compound & symmetry & system & method & remark & result \\
\hline
a free-standing (111) film of 5 cation layers cut from polar orthorhombic (Pca21) ZrO2 & - & polar axis c, 1×2 cell, with 1 × (OH⁻ added on the positive face and H⁺ added on the negative face) per 92 Å² cell & r2SCAN+rVV10 & not checked against measurements & out-of-plane distance between metal-ion layers 1 and 2, numbered from the positively poled face 2.979 angstrom; out-of-plane distance between metal-ion layers 2 and 3, numbered from the positively poled face 2.970 angstrom; out-of-plane distance between metal-ion layers 3 and 4, numbered from the positively poled face 2.973 angstrom; out-of-plane distance between metal-ion layers 4 and 5, numbered from the positively poled face 2.959 angstrom \\
4H-CSi & - & substitutional titanium impurity at the carbon site, 2b site, CN = 4 (Si), d_avg = 1.88 Å & DD-RSH-CAM & - & closest titanium–silicon distance, charge state 0 2.17 angstrom; Ti off-site displacement, q = 0 1.27 angstrom; closest titanium–silicon distance, charge state -1 2.18 angstrom; Ti off-site displacement, q = -1 1.19 angstrom \\
BN & F-43m & extrinsic stacking fault (ESF) on (111) & PBEsol on r2SCAN geometries & not checked against measurements & fault energy per unit area 157 mJ/m² \\
bare C54-TiSi2(001) & - & surface Si atom (bonded to 4 Ti, and to 2 C and W of the adsorbate; 0.2 Å above the adsorbate-free surface's top heavy atom) beside intact adsorbed W(CO)6, coverage 0.64 per nm² & r2SCAN on r2SCAN+rVV10 geometries & the thin slab distorts; the surface is metastable, as it has a lower form; at best metastable, as a reacted form is lower & atoms-in-molecules (AIM) charge on Si in the ground state 0.76 e; q_Bader(Si) with the core hole (hole charge included) -0.12 e \\
hydrogenated amorphous silicon carbonitride (SiCN:H) with 21% H (modelled as Si46N32C26H28) & - & reaction Si-C + HF → Si-F + H-C of one molecule with one Si-C bond, at one 1.91 Å bond picked as typical, with the attacked Si bonded to 2 N and 2 C, and the leaving C to 4 Si at angles of 98°, 118° and 137° to the bond, at the transition state & r2SCAN+rVV10 & the glass is a bond-switching model & magnitude of the imaginary frequency with all other glass atoms fixed 251 cm⁻¹; distance between the attacked Si and the leaving C 2.06 angstrom; distance between the attacked Si and the F of the molecule 2.04 angstrom; interatomic distance between the reacting molecule's F and the migrating H 1.26 angstrom; leaving C–transferred H separation 1.23 angstrom \\
polar orthorhombic (Pca21) HfO2 with Ce on 6.25% of the cation sites & - & Hf30Ce2O64 SQS (one configuration), (111) film strained biaxially by +1%, collective polarization reversal, anions crossing the cation planes, Pbcm-mediated & r2SCAN+rVV10 & - & mean anion travel with respect to the cation sublattice 0.732 angstrom; effective charge per anion over the polarisation reversal path -2.05 e \\
surface reaction AlH(ads) → Al(ads) + H(ads) on Co(0001) & - & - & optB88-vdW//rev-vdW-DF2 & the same calculation in rev-vdW-DF2 missed its lab check; the saddle is mainly another motion than the bond's breaking & activation energy from the adsorbed reactant 0.67 eV \\
wurtzite AlN with Zn on 12.5% of the cation sites and compensating vacancies on 4.17% of the N sites & - & zero pressure, one Al42Zn6N46 SQS & DFT (r2SCAN) & not checked against measurements & a lattice parameter 3.135 angstrom; unit-cell edge c 5.024 angstrom \\
homolytic cleavage of the Mg–F bond in gaseous MgF & - & - & r2SCAN-D4//ωB97X-D3(BJ) & not checked against measurements & bond strength (BDE, 0 K) 4.71 eV \\
Cl8Nb3 & P-3m1 & - & r2SCAN+rVV10//rev-vdW-DF2 & not checked against measurements; open d shells are described poorly without a U & Gibbs formation energy at 200 °C under 1 bar Cl2, from solid Nb, harmonic phonons -1.332 eV/atom; Gibbs formation energy at 300 °C under 1 bar Cl2, from solid Nb, harmonic phonons -1.269 eV/atom; Gibbs formation energy at 400 °C under 1 bar Cl2, from solid Nb, harmonic phonons -1.207 eV/atom \\
a-In–Ga–Zn–O with cation ratio In:Ga:Zn = 4:2:3 & - & O atom (bonded to 2 In and 1 Zn; to 2 In and 2 Zn without the defect; 2.35 Å from the defect) at an O vacancy (charge 0; the missing O was bonded to 2 In and 2 Zn; nearest metals In at 2.1 Å, Zn at 2.1 Å, Zn at 2.6 Å, In at 3.2 Å and In at 3.5 Å) & DFT (r2SCAN) & not checked against measurements; a learned potential made the glass; it may ionize in a larger cell; includes a lasting rearrangement of the glass; with the core hole its sign may differ & O 1s BE shift (initial state only) vs. mean O BE of the defect-free film -0.23 eV; O 1s BE shift (initial state only, same atom, defective minus pristine) 0.35 eV \\
interstitial H in amorphous In-Ga-Zn oxide (In:Ga:Zn = 5:1:3) & - & mean over sites & HSE06 + transition-state theory with r2SCAN prefactors & a learned potential made the glass; not checked against measurements & log10 of the proton hop rate (s⁻¹) to another O, lowest-barrier hop, charge state +1, 100 °C 3.9; log10 of the proton hop rate (s⁻¹) to another O, lowest-barrier hop, charge state +1, 250 °C 6.7; log10 of the proton hop rate (s⁻¹) to another O, lowest-barrier hop, charge state +1, 400 °C 8.0 \\